First-principles data

crystal & symmetry & system & functional & lattice parameter a [Å] & c-axis length [Å] & average distance from the impurity site to the 4 nearest atoms [Å] & lattice volume change on a per-atom basis [%] \\
\hline
In$_{4}$AlN$_{5}$ & I$\bar{4}$m2, no. 119 & substitutional oxygen on the nitrogen site (site 3 of 3), 1 in 25 & r2SCAN meta-GGA & 3.441 & 24.46 & 2.127 & 0.396 \\